Computed values

At the DFT (r2SCAN) level, V6FeRu (space group Pm-3) (remark: metallic, and in good metals electrons carry most of the heat) shows a K/μ of 2.41, a compressional wave velocity of 6.59 km s⁻¹, a shear sound velocity of 3.41 km s⁻¹, a v_m of 3.81 km s⁻¹, a Debye temperature of 483 K and a minimum lattice thermal conductivity of 1.4 W m-1 K-1.
At the DFT (r2SCAN) level, KSrNpO4 (space group I4mm) shows an abs(m_spin) on Np (SOC) of 1.62 Bohr magnetons and a total spin moment (SOC included) of 1.91 μB per formula unit.
At the r²SCAN+rVV10 level, K2RuCl6 (space group C2/m) shows a hydrostatic pressure coefficient of the energy gap of -32.3 meV/GPa, a calculated volume deformation potential of the band gap a_V of 0.68 eV, a calculated derivative of the smallest direct gap with respect to ln V of 0.65 eV, a logarithmic volume derivative of the magnetic moment of 0.14 and a bulk modulus (K) of 21.0 GPa.
At the r²SCAN+U+rVV10 level, KTl2MnBr6 (space group P-1) shows a m_e* (3° from [100]) of 0.97 mₑ, an electron effective mass at 6° from [111] of 3.0 mₑ and an electron effective mass at 8° from [01−1] of 14 mₑ.
According to DFT (r2SCAN), BaNi5InP2 (space group P4/mmm) has a ratio of absorption cross-section to particle volume for a small sphere suspended in water at wavelengths of 400 to 700 nm of 29 μm²/μm³ and a ratio of absorption cross-section to particle volume for a small sphere suspended in water at wavelengths of 700 to 1350 nm of 7.7 μm²/μm³.
According to DFT (r2SCAN), Ti5VRu4 (space group P4/mmm) has a density of states at the Fermi level of 0.48 per eV per atom.
According to r²SCAN+SOC, Na5LuMo4O16 (space group I41/a) has a VB spin splitting of 0.00 meV, an α (VB spin splitting) of 0.00 eV Å, a spin-splitting energy ΔE (CB) of 0.00 meV and a spin-splitting strength α in the conduction band of 0.00 eV Å.
According to r²SCAN+rVV10, Tl2CaThTe4 (space group P2/m) has a calculated SOC-corrected minimum direct gap of 0.97 eV.
According to DFT (r2SCAN), Y2(CN2)NBr (space group Cmmm) has an average volume per atom of 16.1 Å³/atom.
At the DFT (r2SCAN) level, Zr6InAl (space group P4/mmm) shows a ratio of absorption cross-section to particle volume for a small sphere suspended in water at wavelengths of 400 to 700 nm of 14 μm²/μm³ and a ratio of absorption cross-section to particle volume for a small sphere suspended in water at wavelengths of 700 to 1350 nm of 4.4 μm²/μm³.
At the DFT (r2SCAN) level, Sr3Rh3As2 (space group Pnma) shows a distance between the nearest rhodium and arsenic atoms of 2.46 angstrom and a distance between the nearest strontium and rhodium atoms of 2.85 angstrom.
According to DFT (r2SCAN), GdScGe2O7 (space group C2) has an average volume per atom of 13.2 Å³/atom.
At the hybrid DFT (HSE06) level, Rb2LaScSe4 (space group P2/m) shows a calculated E_gap of 2.52 eV.
According to hybrid DFT (HSE06), RbAuGa2Br8 (space group P-3) has a calculated direct gap E_g^dir of 2.73 eV, a calculated band-gap energy (incl. SOC) of 2.54 eV and a calculated SOC-corrected minimum direct gap of 2.58 eV.
According to DFT (r2SCAN), LaGeS3 (space group Pna21) has a mean Bader basin volume V_Bader of La of 21.0 Å³, a mean Bader basin volume V_Bader of Ge of 14.2 Å³ and a mean Bader basin volume V_Bader of S of 26.5 Å³.
According to DFT (r2SCAN), Hf2Ni2Si3 (space group Cmcm) has a bulk modulus of 180 GPa.
At the r²SCAN+rVV10 level, Na2CdSnS4 (space group I-4) shows a 11 component of the elastic stiffness tensor in Voigt notation of 61.2 GPa, a 12 component of the elastic stiffness tensor in Voigt notation of 29.1 GPa, a 13 component of the elastic stiffness tensor in Voigt notation of 29.7 GPa, a 33 component of the elastic stiffness tensor in Voigt notation of 23.2 GPa, a 44 component of the elastic stiffness tensor in Voigt notation of 15.5 GPa and a 66 component of the elastic stiffness tensor in Voigt notation of 2.4 GPa.
At the DFT (r2SCAN) level, Ba5LaIn6 (space group Immm) shows an interband ε_2 at 0.5 eV of 54, an interband ε_2 at 0.75 eV of 32, an interband ε_2 at 1 eV of 20, an interband ε_2 at 1.25 eV of 23, an interband ε_2 at 1.5 eV of 25 and an interband ε_2 at 2 eV of 16.
According to r²SCAN+U+rVV10, TlCuMnCl5 (space group C2/c) has a net magnetization of 0.50 Bohr magnetons per atom.
According to r²SCAN+rVV10, C13HF9N2 (space group P-1) has an electron effective mass of 34.00 mₑ.
According to DFT (r2SCAN), Th3Pd4 (space group R-3) has a number of 6d electrons per thorium atom in filled states of 2.7, an E_F-referenced center of mass of the occupied Th 6d partial DOS of -2.57 eV, a number of 5f electrons per thorium atom in filled states of 0.5, an E_F-referenced center of mass of the occupied Th 5f partial DOS of -2.39 eV, a number of 4d electrons per palladium atom in filled states of 9.1 and an E_F-referenced center of mass of the occupied Pd 4d partial DOS of -3.78 eV.
At the r²SCAN+rVV10 shifted to the HSE06 gap level, C4H8CuF2N2O2 (space group P21/c) shows a direct-transition absorption onset at α = 1 × 10⁴ cm⁻¹ of 4.94 eV, a calculated onset energy in excess of the band gap E_g of 1.08 eV, a direct-transition absorption onset at α = 10 × 10⁴ cm⁻¹ of 7.03 eV, a direct-transition absorption coefficient α(589 nm) of 0.00 per μm and an ideal solar conversion efficiency of a 0.5 micron thick PV cell without phonon-assisted absorption of 0.0 %.
At the r²SCAN+rVV10 shifted to the HSE06 gap level, Ac2Te2S (space group Cmc21) shows a zero-frequency electronic refractive index of 2.60, an electronic dielectric constant of 6.78, an optical constant n at 589 nm of 2.86, a long-wavelength birefringence of 0.046, an optical birefringence at 589 nm of 0.084 and a direct-transition absorption onset at α = 1 × 10⁴ cm⁻¹ of 2.49 eV.
According to DFT (r2SCAN), Ca3Ge5 (space group P-62m) has a Ca 3d projected DOS at the Fermi level (states/eV per Ca atom) of 0.36, a Ge 4s projected DOS at the Fermi level (states/eV per Ge atom) of 0.025 and a Ge 4p projected DOS at the Fermi level (states/eV per Ge atom) of 0.31.